cubic vanadium nitride (at 8 GPa) was studied in HSEsol, where its computed Eg equals 0.00 eV. In the lab, VN (NaCl type, Fm-3m) at ambient pressure shows a band gap of 0 eV (a metal, no gap). Within OFR2, Fe7Cu (space group Fm-3m) is found to have a density of states within about 0.2 eV of the Fermi energy of 0.924 states/eV per atom, a spin polarisation near the Fermi level of -65.70 % and a largest on-site spin moment of 2.612 μ_B. Within SCAN, Sn5Te6 (space group R-3m) is found to have a density of states within about 0.4 eV of the Fermi energy of 0.430 states/eV per atom. C8H4N2Se2 (space group P21/c) was studied in optPBE-vdW (remark: doubtful), where its electron effective mass m* equals 4.42 m_0. Within r2SCAN, AcOH (space group R-3m) is found to have a computed direct band gap of 4.000 eV. Sb4N6O (space group Pnnm) was studied in HSE06, where its bulk modulus B equals 70 GPa. Within revTPSS, Kr (krypton) (space group Fm-3m) (at 6 GPa) (remark: doubtful) is found to have a harmonic average of the effective mass of holes over crystal directions of 1.066 m_0. Ir3AgCu2 (space group P3m1) (+0.5% biaxial strain in the (10-10) plane) was studied in r2SCAN-L, where its density of states within about 0.2 eV of the Fermi energy equals 0.841 states/eV per atom. BaAg2ZnSi (space group Imm2) was studied in PBEsol, where its wavenumber of the lowest-lying optical phonon at the Brillouin zone centre (negative if imaginary) equals 33.54 1/cm. Within LDA, AgBC4N4 (silver tetracyanoborate) (space group P-43m) (under uniaxial strain of +0.8% in the [001] direction) is found to have a computed direct band gap of 4.444 eV. Pt4CoNi (space group P4/nmm) (+3% shear strain between [110] and [001]) was studied in HSE06, where its magnetic moment equals 0.74 μB/atom. Within vdW-DF-cx, SnTe3 (space group Cmcm) (remark: doubtful: it relaxed to a cell whose proportions differ from the given one's by over 8%) is found to have a ΔHf of -0.12 eV/atom.